| Crystal | Space group | Case | Functional | Remark | Result |
|---|---|---|---|---|---|
| gaseous Si(nBu)F3 | - | - | PBE0-D3(BJ) | - | dipole moment 2.78 D; HOMO energy -9.17 eV; theoretical HOMO-LUMO gap 8.87 eV; zero-point energy 347.2 kJ/mol; standard entropy at 298 K 409 J/(mol K); harmonic wavenumber of the strongest infrared band 963 cm-1 |
| gas-phase dissociative electron attachment e⁻ + GeMe3(SiH3) → GeMe2(SiH3) + CH3⁻ | - | - | B2GP-PLYP-D3(BJ)//ωB97X-D3(BJ) | not checked against measurements | thermochemical threshold energy at 0 K 3.30 eV |
| zinc-blende SiGe | F-43m | S on Si's site, an ordered alloy, net spin 1 μB at charge +1 and 0 μB at charge 0 | HISS | from an extrapolated curve; such barriers missed their lab check, and real ones can be far lower | classical capture barrier from the configuration-coordinate curves (electron capture at charge +1) 0.98 eV |
| oxygen interstitial (O_i) in amorphous In-Zn oxide with In:Zn = 5:1 | - | where, in charge state 0, a peroxide bond joins an O with 2.11 and 2.17 Å bonds to In and an O with 2.12 and 2.16 Å bonds to In, EF at the conduction band bottom, referenced to half the energy of O2 | HSE06 (relaxed in HSE06) | a learned potential made the glass; not checked against measurements, and a related check on crystals missed; one site in one model | formation energy (charge 0) 0.76 eV |
| organosilica glass (SiCOH) with Si:CH3 = 3:1 (model composition Si30C10O55H30) | - | one Ne atom, bottleneck in one amorphous cell, ringed by 9 Si and 9 O atoms, centred 2.15 Å from the closest atom of the unperturbed matrix, shortest contact d(Ne–H) = 2.27 Å, at the TS | r2SCAN+rVV10 | the glass is a bond-switching model | harmonic wavenumber of the guest with the glass held still (highest mode) 170 cm-1; harmonic wavenumber of the guest with the glass held still (2nd highest mode) 170 cm-1 |
| niobium at the coincidence-lattice interface of molybdenum (110) with the (0001) face of β-phase Si3N4 | - | interfacial solute density of one atom per 1.05 nm², 15:2 surface cells in coincidence at 19.5°, Si3N4 side strained by 3.6% and 1.5% | RPBE | the same calculation in r2SCAN missed its lab check; an idealized interface, with no sites tried inside the Si3N4 | Rice-Wang change in the work of separation per solute atom (negative if embrittling) (solute on the Mo fracture surface) 0.39 eV |
| gas-phase DI process e⁻ + SnF2(OH) → 2e⁻ + SnF2⁺ + OH | - | - | CCSD(T)//ωB97X-D3(BJ) | not checked against measurements | thermochemical threshold energy at 0 K 12.74 eV |
| a-Si3N4 with 4.3 NH2/nm² and 4.3 NH/nm² | - | 1-hexene adsorbed, in-plane cell area 1.16 nm², pressure of the gas 10 Pa | transition-state theory on ωB97M-V//r2SCAN+rVV10 | not checked against measurements; one patch of a glass that a learned potential made; the slab has a lower form | log10 of the equilibrium fractional coverage by the intact molecule, ignoring reactions (250 °C) -6.5 |
| thermal ALD of NiAl on Al/Ni-terminated NiAl(110) from Ni(tmeda)Cl2, then AlH3(N(CH3)3) | - | doses: 10 Pa for 2 s then 100 Pa for 10 s, with 5 s purges, tmeda: tetramethylethylenediamine | a mean-field microkinetic model on RPBE//rev-vdW-DF2 (worse than guessing on published processes) | this model missed its lab check; the model has no sink for the precursor's carbon, so any that stays limits growth; the precursor may be bound too weakly, as this method favours another spin; the cycles deposit an excess of the co-reactant's metal; the co-reactant alone keeps depositing its own metal | net Al growth per cycle (100 °C) 460000 atoms/nm²; net Ni growth per cycle (100 °C) 0.00 atoms/nm²; net Al growth per cycle (200 °C) 1.2e+07 atoms/nm²; net Ni growth per cycle (200 °C) 0.0051 atoms/nm²; net Al growth per cycle (300 °C) 1.2e+07 atoms/nm²; net Ni growth per cycle (300 °C) 0.024 atoms/nm² |
| low-density amorphous InGaZnO4 (4.75 g/cm³) | - | O atom (bonded to 2 Ga and 1 Zn; 3.99 Å from the defect) at an O vacancy (charge +2; the missing O was bonded to 2 In and 1 Zn; nearest metals Zn at 2.4 Å, Zn at 2.8 Å, In at 2.9 Å, Ga at 3.9 Å and Zn at 4.0 Å) | r²SCAN | not checked against measurements; a learned potential made the glass; includes a lasting rearrangement of the glass; without the cell's charged background, about 0.2 eV higher per unit of positive charge; with the core hole its sign may differ | initial-state O 1s binding-energy shift (relative to its element's mean in the defect-free film) 0.43 eV; initial-state O 1s binding-energy shift (relative to the same atom without the defect) -0.10 eV |
| α-quartz SiO2 | P3221 | P on Si's site next to a vacancy of O, net spin 0 μB at charge +3 and 1 μB at charge +2, in a metastable form at charge +2 | r²SCAN | it has rearranged away from the named sites; the pair isn't bound at some charges; an unsure charge correction | mass-weighted displacement ΔQ between the charge states (+3/+2) 3.74 amu^½ Å; largest displacement of an atom between the charge states (+3/+2) 0.41 Å |
| the gas-phase dissociation MoF2(NH2) → MoF(NH2) + F | - | - | CCSD(T)//ωB97X-D3(BJ) | not checked against measurements | bond dissociation energy at 0 K 5.47 eV |
| α-calcium fluoride | - | O_F defect, charge -1, atom: F with 4 Ca at 2.29 to 2.39 Å and 1 O at 2.83 Å, 2.8 Å from the defect | r2SCAN ΔSCF | such values missed their lab check, which had only other elements | core-level F 1s binding-energy shift (relative to the perfect crystal) -0.74 eV; initial-state part of the F 1s shift (relative to the perfect crystal) -0.71 eV; final-state (screening) part of the F 1s shift (relative to the perfect crystal) -0.03 eV |
| cubic Al (aluminum) | Fm-3m | (111) cleavage through a layer of substitutional Pt on Al sites, Pt coverage 3.63 atoms nm⁻² or 1 per 4 primitive 1×1 cells, no net cell charge, cleavage through a 2.30 Å interlayer gap | r²SCAN | this method missed its lab check | change in the relaxed work of separation per Pt atom (its segregation energy from the crystal to the new surface, negative if it embrittles) -0.03 eV; relative change in the relaxed work of separation (from the pure crystal's) -0.8 % |
| hexagonal SiC (silicon carbide) | P63mc | one Bi atom replacing Si at a (6,2) stacking fault (double Shockley type) on the (0001) plane, 4H polytype, Zhdanov symbol read towards the Si-terminated face, charge state q = +1 | r2SCAN (VASP) | - | Bader charge of Bi (on the site nearest the fault plane) 1.3 e; shortest Bi-C distance (on the site nearest the fault plane) 2.137 Å; displacement of Bi off its site (on the site nearest the fault plane) 0.00 Å; Bader charge of Bi (far from the fault) 1.3 e; shortest Bi-C distance (far from the fault) 2.139 Å; displacement of Bi off its site (far from the fault) 0.00 Å |
| Ir(111) with adsorbed NHNH | - | - | rev-vdW-DF2 | - | shortest bond from adsorbate N to surface Ir 1.98 Å; N-H bond length within the adsorbate 1.03 Å; N-N bond length within the adsorbate 1.30 Å |
| the gas-phase reaction GeMe3(NEt2) → GeMe3(NHEt) + C2H4 | - | - | transition-state theory on ωB97M(2)//PBE0-D3(BJ) | not checked against measurements | log10 of the high-pressure rate constant in s⁻¹ (200 °C) -15.9; log10 of the high-pressure rate constant in s⁻¹ (300 °C) -10.8; log10 of the high-pressure rate constant in s⁻¹ (400 °C) -7.2 |
| O adsorbed on Pt(111) | - | 2.1 O/nm², most stable site | RPBE on rescaled rev-vdW-DF2 geometries | the same calculation in rev-vdW-DF2 missed its lab check on pure metals | adsorption energy (O taken from gaseous H2O minus H2, negative if exothermic) 1.43 eV |
| the reaction SiH3SiH2SiH2* → SiH3SiH2* + SiH2* on Sc/Si-terminated ScSi(010) (axes c < a < b) | - | - | rev-vdW-DF2 | not checked against measurements; the program warned about an electronic state | reaction energy (each species adsorbed separately) -0.50 eV |
| 180° polarization domain wall on the (100) plane of orthorhombic Zr0.75Hf0.25O2 (space group No. 29, Pca2_1) | - | with the tetragonal pattern kept and the polar layers in register, cations ordered with one Hf in each 12-atom cell | r²SCAN | not checked against measurements | wall energy 206.8 mJ/m²; barrier for the whole wall to move one step (with oxygen staying in its cation tetrahedron) 97.4 mJ/m²; change in polarization across the wall (with oxygen staying in its cation tetrahedron) 103.6 μC/cm² |
| hydroxylated (001) surface of monoclinic HfO2 with 7.6 bridging OH groups per nm² | - | Hf atom (in C9H24HfN3; bonded to 3 N, and to 3 O of the surface) of the adsorbed product of the step O-H* + Hf(NEtMe)4 → O-Hf(NEtMe)3* + HNEtMe, coverage 0.95 × 10¹⁴ cm⁻² | HSE06 ΔSCF on r2SCAN+rVV10 geometries | its lab check passed, but had no case like this; its calibration, in a metal, may not carry over; the product may have lower forms; less sure for a transition metal in a compound | core-level Hf 4f7/2 binding energy (from the vacuum level of the adsorbate-free surface, calibrated to one measured line) 20.64 eV |
| bare TiN(100) vs. a-SiO2, σ(OH) = 4.1 nm⁻² | - | initial uptake of bis(cyclopentadienyl)ruthenium after the inhibitor acetylacetone (enol) (100 Pa; a layer with a one-molecule gap in each cell wherever it stays), precursor pressure at the surface 10 Pa | transition-state theory on rev-vdW-DF2//r2SCAN+rVV10 (no better than guessing on published processes) | this method missed its lab check on sticking probabilities; first steps on ideal surfaces, not a film's selectivity; one patch of a glass that a learned potential made; the limits are for a further step that takes 1 s or no time; the slab has a lower form; this approach missed its lab check on selectivity; uptake on TiN(100) may be too low | lower limit of log10 of the uptake rate on TiN(100) over that on SiO2 (150 °C) -17.4; lower limit of log10 of the uptake rate on TiN(100) over that on SiO2 (250 °C) -17.3; lower limit of log10 of the uptake rate on TiN(100) over that on SiO2 (350 °C) -17.1; upper limit of log10 of the uptake rate on TiN(100) over that on SiO2 (150 °C) -9.2; upper limit of log10 of the uptake rate on TiN(100) over that on SiO2 (250 °C) -8.2; upper limit of log10 of the uptake rate on TiN(100) over that on SiO2 (350 °C) -7.5 |
| silicon (100) surface (2×1) whose dimers each carry one hydrogen atom and one OH group, with all the groups on the same side of the row | - | C atom (bonded to H, 2 C and Mg; one of 10 alike) of intact adsorbed MgCp2, coverage 0.85 × 10¹⁴ cm⁻² | PBEsol ΔSCF on r2SCAN+rVV10 geometries | its lab check passed, but had no case like this | core-level C 1s binding energy (from the vacuum level of the adsorbate-free surface, calibrated to one measured line) 288.32 eV |
| the reaction HCOO* → CO2* + H* on Rh(111) precovered with 6.0 CO per nm² | - | 1.01 nm² cell | r2SCAN+rVV10//rev-vdW-DF2 | the same calculation in rev-vdW-DF2 missed its lab check on clean surfaces' barriers; the barrier may be too high, as the path starts above the reactants' lowest state; the slab's lower magnetic state isn't used | activation barrier from the adsorbed reactant 1.26 eV; reverse activation barrier from the separately adsorbed products 1.14 eV; energy of the transition state less that on the clean surface, both relative to the gas 0.42 eV |